{"compound": "AuAlS2", "space_group": "R-3m, no. 166", "method": "r2SCAN+rVV10", "hole effective mass mh* harmonically averaged over directions [m_e]": 0.616}
{"compound": "KInO2", "space_group": "P6_3/mmc, no. 194", "method": "LDA", "remark": "doubtful", "hole effective mass mh* harmonically averaged over directions [m_e]": 1.685}
{"compound": "CdInGaTe4", "space_group": "I-4, no. 82", "method": "PBEsol", "hole effective mass mh* harmonically averaged over directions [m_e]": 0.180, "Hill shear modulus [GPa]": 16.43, "Young's modulus E in the Hill approximation [GPa]": 41.46, "C11 [GPa]": 42.87, "C12 [GPa]": 23.09}
{"compound": "AgPN2", "space_group": "I-42d, no. 122", "method": "r2SCAN", "hole effective mass mh* harmonically averaged over directions [m_e]": 1.284}
{"compound": "Be3Zn2Se2Te3", "space_group": "R3m", "method": "TM", "hole effective mass mh* harmonically averaged over directions [m_e]": 0.348}
{"compound": "BaSr2CaSe4", "space_group": "P2/m, no. 10", "method": "mBEEF", "hole effective mass mh* harmonically averaged over directions [m_e]": 0.539}
{"compound": "BaCa2S3", "space_group": "P-3m1", "method": "vdW-DF-cx", "hole effective mass mh* harmonically averaged over directions [m_e]": 0.522}
{"compound": "Hg3ZnS3Se", "space_group": "Pm, no. 6", "method": "mBJ", "hole effective mass mh* harmonically averaged over directions [m_e]": 0.345}
{"compound": "MgCu2SiSeTe3", "space_group": "Cm", "method": "r2SCAN", "hole effective mass mh* harmonically averaged over directions [m_e]": 0.329}
{"compound": "HfZrSnS6", "space_group": "P312, no. 149", "method": "TASK", "hole effective mass mh* harmonically averaged over directions [m_e]": 0.966}
{"compound": "Ti2Si3C5", "space_group": "Imm2, no. 44", "method": "MVS", "remark": "doubtful", "hole effective mass mh* harmonically averaged over directions [m_e]": 0.788}
{"compound": "MgSnSb2", "space_group": "I-42d", "method": "LDA", "hole effective mass mh* harmonically averaged over directions [m_e]": 0.091}
{"compound": "Rb2NaInI4", "space_group": "P2/m", "method": "PBEsol", "remark": "doubtful", "hole effective mass mh* harmonically averaged over directions [m_e]": 0.996}
{"compound": "YBi3S4Se2", "space_group": "Pm, no. 6", "method": "HSE06+D3(BJ)", "hole effective mass mh* harmonically averaged over directions [m_e]": 0.397, "Hill shear modulus [GPa]": 24.16, "Young's modulus E in the Hill approximation [GPa]": 60.82, "highest phonon frequency at q = 0 for the cell used in the calculation [cm^-1]": 277.6, "formation energy referenced to the R-3m phases of Bi2S2Se and Y2S2Se [meV atom⁻¹]": -0.270, "Poisson's ratio from the Hill-averaged bulk and shear moduli": 0.259}
{"compound": "In2Ga2AsSb3", "space_group": "P-4m2, no. 115", "method": "HSE06", "remark": "doubtful: the gap is so narrow that the bands may be inverted", "hole effective mass mh* harmonically averaged over directions [m_e]": 0.047}
{"compound": "SnBiO2Br", "space_group": "I4mm, no. 107", "method": "r2SCAN+rVV10", "hole effective mass mh* harmonically averaged over directions [m_e]": 1.157}
{"compound": "Mg3HfZrTiN6", "space_group": "C2", "method": "PBEsol", "hole effective mass mh* harmonically averaged over directions [m_e]": 0.447, "Hill shear modulus [GPa]": 142.2, "Young's modulus E in the Hill approximation [GPa]": 343.5, "highest phonon frequency at q = 0 for the cell used in the calculation [cm^-1]": 663.2, "formation energy referenced to the C2/m phases of Mg3HfTi2N6 and Mg3HfZr2N6 [meV atom⁻¹]": 10.52, "Poisson's ratio from the Hill-averaged bulk and shear moduli": 0.208}
{"compound": "CaZn2As2", "space_group": "P-3m1, no. 164", "system": "under biaxial strain of -3% in the (0001) plane", "method": "PBEsol", "hole effective mass mh* harmonically averaged over directions [m_e]": 0.152, "E_strained − E_unstrained [meV atom⁻¹]": 19.77, "mean in-plane normal stress in the tension-positive convention [GPa]": -5.320}
{"compound": "Na3Nb2BiO9", "space_group": "P-3m1", "method": "vdW-DF3-opt1", "remark": "doubtful", "hole effective mass mh* harmonically averaged over directions [m_e]": 1.547}
{"compound": "Cu2SiTe3", "space_group": "Cmc2_1, no. 36", "method": "MGGAC", "hole effective mass mh* harmonically averaged over directions [m_e]": 0.578}
{"compound": "BaSrLaTaO6", "space_group": "Cm, no. 8", "method": "mBEEF", "remark": "doubtful", "hole effective mass mh* harmonically averaged over directions [m_e]": 4.063}
{"compound": "Rb2InBiCl6", "space_group": "R3", "method": "r2SCAN", "hole effective mass mh* harmonically averaged over directions [m_e]": 0.348}
{"compound": "GeSn2Se6", "space_group": "C2/m, no. 12", "method": "r2SCAN", "remark": "doubtful", "hole effective mass mh* harmonically averaged over directions [m_e]": 0.437}
{"compound": "Bi3ScSe3Te3", "space_group": "R3m", "method": "optPBE-vdW", "hole effective mass mh* harmonically averaged over directions [m_e]": 0.475}
{"compound": "Zn4SSe2Te", "space_group": "P-4m2", "method": "GAM", "remark": "doubtful", "hole effective mass mh* harmonically averaged over directions [m_e]": 0.272}
{"compound": "MgHgO2", "space_group": "R-3m, no. 166", "method": "LDA", "hole effective mass mh* harmonically averaged over directions [m_e]": 1.264, "C11 [GPa]": 154.8, "C12 [GPa]": 59.28, "C13 [GPa]": 73.57, "C33 [GPa]": 451.6}
{"compound": "LuScGe2O7", "space_group": "C2", "method": "r2SCAN+rVV10", "hole effective mass mh* harmonically averaged over directions [m_e]": 2.319}
{"compound": "AuRhO2", "space_group": "P6_3/mmc, no. 194", "method": "PBEsol+U", "hole effective mass mh* harmonically averaged over directions [m_e]": 3.490}
{"compound": "Mg2SnGeP4", "space_group": "I-4, no. 82", "method": "LDA", "hole effective mass mh* harmonically averaged over directions [m_e]": 0.292, "formation energy referenced to the I-42d phases of MgGeP2 and MgSnP2 [meV atom⁻¹]": 3.833}
{"compound": "AgPbP", "space_group": "R3m", "method": "mBJ", "remark": "doubtful", "hole effective mass mh* harmonically averaged over directions [m_e]": 0.311}
{"compound": "Ba2CN2O", "space_group": "R-3m", "method": "MS1", "hole effective mass mh* harmonically averaged over directions [m_e]": 1.166}
{"compound": "CuAg2VTe4", "space_group": "P-42m, no. 111", "method": "LDA", "hole effective mass mh* harmonically averaged over directions [m_e]": 0.445, "Hill shear modulus [GPa]": 13.52, "Young's modulus E in the Hill approximation [GPa]": 35.21, "highest phonon frequency at q = 0 for the cell used in the calculation [cm^-1]": 276.9, "Poisson's ratio from the Hill-averaged bulk and shear moduli": 0.302, "polycrystalline longitudinal sound velocity [km s⁻¹]": 2.714}